Calculated properties

detailed balance with unit sticking on RPBE//rev-vdW-DF2 run on CH3I adsorbed on W(110) (remark: the same calculation in rev-vdW-DF2 missed its lab check on binding energies) finished: log10 of the desorption rate constant in s⁻¹ (200 °C) = 10.2, log10 of the desorption rate constant in s⁻¹ (300 °C) = 11.0, log10 of the desorption rate constant in s⁻¹ (400 °C) = 11.5
detailed balance with unit sticking on rev-vdW-DF2 run on CH3C(O)NCH2 adsorbed on Ru(10-15) (remark: this method missed its lab check on binding energies) finished: log10 of the desorption rate constant in s⁻¹ (200 °C) = -15.3, log10 of the desorption rate constant in s⁻¹ (300 °C) = -9.5, log10 of the desorption rate constant in s⁻¹ (400 °C) = -5.4
detailed balance with unit sticking on r2SCAN+rVV10//rev-vdW-DF2 run on CH3CH2CH3 adsorbed on Al-terminated θ-CuAl2(001) (remark: the same calculation in rev-vdW-DF2 missed its lab check on binding energies) finished: log10 of the desorption rate constant in s⁻¹ (200 °C) = 12.5, log10 of the desorption rate constant in s⁻¹ (300 °C) = 12.8, log10 of the desorption rate constant in s⁻¹ (400 °C) = 13.0
detailed balance with unit sticking on r2SCAN+rVV10//rev-vdW-DF2 run on (CH3)2NNH2 on Hf/N-terminated HfN(100) (remark: the same calculation in rev-vdW-DF2 missed its lab check on binding energies; the program warned about an electronic state) finished: log10 of the desorption rate constant in s⁻¹ (200 °C) = 1.4, log10 of the desorption rate constant in s⁻¹ (300 °C) = 4.2, log10 of the desorption rate constant in s⁻¹ (400 °C) = 6.2
detailed balance with unit sticking on optB88-vdW//rev-vdW-DF2 run on Ni(tmeda)Cl2 adsorbed on Si-terminated NiSi2(111), tmeda: tetramethylethylenediamine (remark: the same calculation in rev-vdW-DF2 missed its lab check on binding energies; some starts fell apart, so it may be short-lived) finished: log10 of the desorption rate constant in s⁻¹ (200 °C) = -1.2, log10 of the desorption rate constant in s⁻¹ (300 °C) = 1.9, log10 of the desorption rate constant in s⁻¹ (400 °C) = 4.0
detailed balance with unit sticking on rev-vdW-DF2 run on Ni(EtCp)2 adsorbed on Ni-terminated δ-Ni2Si(100) (axes b < a < c) (remark: this method missed its lab check on binding energies) finished: log10 of the desorption rate constant in s⁻¹ (200 °C) = -2.2, log10 of the desorption rate constant in s⁻¹ (300 °C) = 1.6, log10 of the desorption rate constant in s⁻¹ (400 °C) = 4.2
detailed balance with unit sticking on rev-vdW-DF2 run on F* on Al/Co-terminated CoAl(110) (remark: this method missed its lab check on binding energies) finished: log10 of the desorption rate constant in s⁻¹ (200 °C) = -35.7, log10 of the desorption rate constant in s⁻¹ (300 °C) = -26.9, log10 of the desorption rate constant in s⁻¹ (400 °C) = -20.8
detailed balance with unit sticking on r2SCAN+rVV10//rev-vdW-DF2 run on Si3H8 surface species on a Mo3Si(110) slab with silicon termination (remark: the same calculation in rev-vdW-DF2 missed its lab check on binding energies) finished: log10 of the desorption rate constant in s⁻¹ (200 °C) = -4.7, log10 of the desorption rate constant in s⁻¹ (300 °C) = -0.6, log10 of the desorption rate constant in s⁻¹ (400 °C) = 2.3
detailed balance with unit sticking on rev-vdW-DF2 run on SiCl3F adsorbate on Si-terminated RhSi(011) with the MnP structure (lattice axes b < a < c) (remark: this method missed its lab check on binding energies) finished: log10 of the desorption rate constant in s⁻¹ (200 °C) = 12.2, log10 of the desorption rate constant in s⁻¹ (300 °C) = 12.8, log10 of the desorption rate constant in s⁻¹ (400 °C) = 13.2
detailed balance with unit sticking on r2SCAN+rVV10//rev-vdW-DF2 run on Si2Cl6 on Co/Si-terminated CoSi2(110) (remark: the same calculation in rev-vdW-DF2 missed its lab check on binding energies) finished: log10 of the desorption rate constant in s⁻¹ (200 °C) = 10.5, log10 of the desorption rate constant in s⁻¹ (300 °C) = 11.5, log10 of the desorption rate constant in s⁻¹ (400 °C) = 12.2
detailed balance with unit sticking on rev-vdW-DF2 run on surface-bound Al(N(CH3)2)2Cl on Al3Ta(110) with aluminum termination (remark: this method missed its lab check on binding energies) finished: log10 of the desorption rate constant in s⁻¹ (200 °C) = -12.4, log10 of the desorption rate constant in s⁻¹ (300 °C) = -6.8, log10 of the desorption rate constant in s⁻¹ (400 °C) = -2.8
detailed balance with unit sticking on RPBE//rev-vdW-DF2 run on AlF on the (111) surface of iridium (remark: the same calculation in rev-vdW-DF2 missed its lab check on binding energies) finished: log10 of the desorption rate constant in s⁻¹ (200 °C) = -15.4, log10 of the desorption rate constant in s⁻¹ (300 °C) = -10.0, log10 of the desorption rate constant in s⁻¹ (400 °C) = -6.2